Simulation summary

## Ta₃WO₆ (No. 146), hafnium atom occupying a tantalum lattice site (Hf_Ta) (site 3 of 3), 1/12 substitution
r2SCAN+rVV10+SOC results
remark: doubtful: the cells may differ in a second way, such as a distortion that only some of them made, so their differences needn't come from the stated change
substitution energy: -2.5 eV

## Ta₂AlC MAX phase (No. 194), cobalt atom occupying a tantalum lattice site (Co_Ta), 1/16 substitution
DFT (LDA) results
remark: doubtful: it includes the strain energy of another functional's geometry
substitution energy: 2.1 eV

## Ca₂Ni₁₂P₇ (No. 174), magnesium atom occupying a calcium lattice site (Mg_Ca) (15-fold site), 1/4 substitution
r2SCAN+SOC results
substitution energy: 1.4 eV

## SiO₂ (No. 122), cadmium atom occupying a silicon lattice site (Cd_Si), 1/16 substitution
rMS-RPBEl results
remark: doubtful: it includes the strain energy of another functional's geometry
substitution energy: 10.5 eV

## WTi₂VC₄ (No. 166), iron atom occupying a tungsten lattice site (Fe_W), 1/4 substitution
DFT (r2SCAN) results
substitution energy: 1.7 eV

## face-centered cubic Ir, substitutional chromium atom (Cr_Ir), 1/27 substitution
DFT-PBEsol results
substitution energy: -1.1 eV

## Ge₃Si (No. 160), lead atom occupying a germanium lattice site (Pb_Ge) (site 4 of 12), 1/36 substitution
DFT (r2SCAN) results
substitution energy: 1.0 eV

## Zr₂Se (No. 194), chlorine atom occupying a selenium lattice site (Cl_Se), 1/8 substitution
hybrid DFT (HSE06) results
substitution energy: 1.3 eV

## Tl₃VSe₄ (No. 217), chlorine atom occupying a selenium lattice site (Cl_Se), 1/16 substitution
DFT-PBEsol results
substitution energy: -0.3 eV

## MoP2 (Cmc21), Pt substituting for Mo, 1 in 12
hybrid DFT (HSE06) results
substitution energy: 2.3 eV

## In2Si2O7 (Fd-3m), Ge substituting for Si, 1 in 8
r2SCAN+D3(BJ)-ATM results
substitution energy: 3.1 eV

## tetragonal scheelite BiVO4 (I41/a), Cr substituting for V, 1 in 4
vdW-DF-cx results
remark: doubtful: it includes the strain energy of another functional's geometry
substitution energy: 2.4 eV

## Cu3Au-type TaIr₃, palladium atom occupying an iridium lattice site (Pd_Ir), 1/24 substitution
DFT (r2SCAN) results
substitution energy: 0.7 eV

## alpha-Zn₃P₂, titanium atom occupying a zinc lattice site (Ti_Zn) (site 1 of 3), 1/24 substitution
PET-MAD-S 1.6 (machine-learned potential) results
substitution energy: -0.4 eV

## Ca2Pt3PdAl4 (P-4m2), Ir substituting for Pt (4-fold site), 1 in 12
hybrid DFT (HSE06) results
remark: doubtful: it includes the strain energy of another functional's geometry
substitution energy: 0.6 eV

## PbTiO₃ (No. 15), germanium atom occupying a lead lattice site (Ge_Pb) (site 2 of 2), 1/8 substitution
hybrid DFT (HSE06) results
remark: doubtful: it includes the strain energy of another functional's geometry
substitution energy: 0.3 eV

## Ru₂CoNiAl₄ (No. 123), iridium atom occupying a ruthenium lattice site (Ir_Ru) (site 1 of 2), 1/8 substitution
hybrid DFT (HSE06) results
substitution energy: -0.5 eV

## Tl₂ZrBr₆ (No. 12), cadmium atom occupying a thallium lattice site (Cd_Tl), 1/8 substitution
DFT (LDA) results
remark: doubtful: it includes the strain energy of another functional's geometry
substitution energy: 1.6 eV

## Ga₃Se₂S (No. 156), bismuth atom occupying a sulfur lattice site (Bi_S) (site 2 of 2), 1/6 substitution
DFT (LDA) results
remark: doubtful: it includes the strain energy of another functional's geometry
substitution energy: 2.6 eV

## WC-type TaN, vanadium atom occupying a tantalum lattice site, 1/18 substitution
DFT (r2SCAN) results
substitution energy: 0.2 eV

## CuBi, indium atom occupying a bismuth lattice site (In_Bi) (11-fold site) in a sheet, 1/16 substitution
optB88-vdW results
remark: doubtful: it includes the strain energy of another functional's geometry
substitution energy: 0.1 eV

## stannite-type Cu₂ZnSiTe₄, platinum atom occupying a zinc lattice site (Pt_Zn), 1/4 substitution
r2SCAN+D3(BJ)-ATM results
remark: doubtful: it includes the strain energy of another functional's geometry
substitution energy: 1.1 eV

## MgC₂ (No. 136), cobalt atom occupying a magnesium lattice site (Co_Mg), 1/16 substitution
r2SCAN+rVV10 results
substitution energy: 2.4 eV

## Pb₄SnS₃Se₂ (No. 44), bismuth atom occupying a lead lattice site (Bi_Pb) (site 4 of 4), 1/12 substitution
DFT-PBEsol results
substitution energy: 0.7 eV

## NiAg₂Al₅ (No. 160), gold atom occupying a silver lattice site (Au_Ag) (next to 6 Ag and 6 Al), 1/8 substitution
DFT (r2SCAN) results
substitution energy: -0.5 eV

## delta-FeAl₃Si₂ (No. 60), manganese atom occupying an iron lattice site (Mn_Fe), 1/4 substitution
DFT-PBEsol results
substitution energy: 0.3 eV

## CaAl₂O₄ (No. 11), tantalum atom occupying a calcium lattice site (Ta_Ca), 1/4 substitution
PET-OMat-S (machine-learned potential) results
substitution energy: 6.8 eV

## orthorhombic perovskite ScAlO₃, iron atom occupying an aluminum lattice site (Fe_Al), 1/8 substitution
DFT (r2SCAN) results
substitution energy: 4.6 eV

## ScZr2Al (P4/mmm), Hf substituting for Zr, 1 in 16
SevenNet-0 (machine-learned potential) results
remark: doubtful: it relaxed to a cell whose proportions differ from the given one's by over 8%
substitution energy: 0.1 eV

## LiNbO3-type ZnTiO₃ (No. 161), tungsten atom occupying a zinc lattice site (W_Zn), 1/8 substitution
DFT (r2SCAN) results
substitution energy: 2.1 eV

## VO₂(R), selenium atom occupying an oxygen lattice site (Se_O), 1/16 substitution
mBEEF results
remark: doubtful: it includes the strain energy of another functional's geometry
substitution energy: 5.0 eV

## LaCO (No. 12), phosphorus atom occupying a carbon lattice site (P_C), 1/8 substitution
hybrid DFT (HSE06) results
substitution energy: 1.4 eV